DFT results

r2SCAN+rVV10 gives Sr₂CeThAs₄ [P2/m, #10] a bulk modulus K of 64 GPa.
r²SCAN gives TaFeRuPt [Pmmm] a bulk modulus K of 250 GPa.
r2SCAN+rVV10 predicts that C₁₂H₁₈NiO₄ [P1̄, #2] has a bulk modulus K of 13 GPa.
r²SCAN predicts that CaPtZnSi₂ [I4̄m2, #119] has a bulk modulus K of 111 GPa.
r²SCAN predicts that Zn₂PdO₄ [P4₁22, #91] has a bulk modulus K of 177 GPa.
r2SCAN+U gives V₂(PO₄)₃ [P1̄, #2] a bulk modulus K of 62 GPa.
r²SCAN predicts that Ni₂ZnAl₂ [P4/mbm, #127] has a bulk modulus K of 146 GPa.
r²SCAN predicts that Sc₄MgGa₃ [R3̄m, #166] has a bulk modulus K of 76 GPa.
r²SCAN predicts that BaPt₃Au₂ [P6/mmm, #191] has a bulk modulus K of 138 GPa.
r2SCAN+rVV10 gives La6SnAs2Te3 [C2/m] a bulk modulus K of 61 GPa.
r2SCAN+rVV10 gives Ca₂NiGe [R3m, #160] a bulk modulus K of 32 GPa.
r²SCAN predicts that Ga₂GeO₅ [Cmcm, #63] has a bulk modulus K of 208 GPa.
r²SCAN predicts that Cu₃GeSe₄ [I4̄2m, #121] has a bulk modulus K of 72 GPa.
r²SCAN predicts that Mg3MnIr2 [Fd-3m] has a bulk modulus K of 105 GPa.
r2SCAN+rVV10 predicts that La₃Bi₂S [P3̄m1, #164] has a bulk modulus K of 61 GPa.
r²SCAN predicts that LuY15O24 [C2] has a bulk modulus K of 150 GPa.